| Crystal | Symmetry | Case | Functional | Remark | Result | experiment |
|---|---|---|---|---|---|---|
| TaTiB4 | Pmmm | 1 + 1 superlattice | DFT (r2SCAN) | - | volume 8.8 Å³/atom | - |
| TiHfNbIr | F-43m | - | PBEsol+SOC | - | electronic density of states near the Fermi level (within about 0.2 eV) 1.084 states/eV per atom; Fermi velocity averaged over the Fermi surface 3.629 10⁵ m/s | - |
| AlInAsBi | No. 25 | - | DFT (r2SCAN) | - | heat of formation -0.21 eV atom⁻¹ | - |
| SiGeN2O | No. 4 | - | r²SCAN+D3(BJ) | doubtful: it includes the strain energy of another functional's geometry | heat of formation -1.27 eV atom⁻¹ | - |
| Al3GaAs2PSb | No. 8 | - | DFT-LDA | - | mixing enthalpy with respect to R3m GaAl3P3Sb and R3m GaAl3As3Sb 2.394 meV atom⁻¹; harmonic average of the effective mass of holes over crystal directions 0.215 m₀; frequency of the highest optical mode at Γ in the computed cell 393.6 cm⁻¹ | - |
| beta-Ga2Se3 | - | - | DFT (r2SCAN) | - | calculated minimum vertical band gap 1.623 eV | band gap 1.98 eV (β, 300 K, electrical) |
| Bi5In2Ga3 | No. 119 | +2.4% biaxial strain in the (100) plane | HSE12 | - | calculated Eg 0.00 eV | - |
| Ba2Sb | No. 139 | - | hybrid DFT (HSE06) | - | volume 43.6 Å³/atom | - |
| LiRbSeO4 | No. 216 | on the lattice of CsLiSeO4 | hybrid DFT (HSE06) | - | calculated Eg 5.86 eV | - |
| AgAuCaSr | No. 38 | - | DFT (PBEsol) | - | Poisson's ratio (Voigt–Reuss–Hill average) 0.309; vL (polycrystal) 3.137 km/s; speed of sound (shear waves, polycrystal) 1.650 km/s; Debye temperature from elastic constants 182.6 K | - |
| MoSi2-type AlAu2 | - | +1% biaxial strain in the (001) plane | hybrid DFT (HSE06) | - | min. optical phonon freq. at Γ (imag. as negative) 87.62 cm⁻¹ | - |
| Si4C3Ge | No. 215 | +1% biaxial strain in the (001) plane, other dimensions held | DFT (r2SCAN) | - | calculated Eg 0.00 eV | - |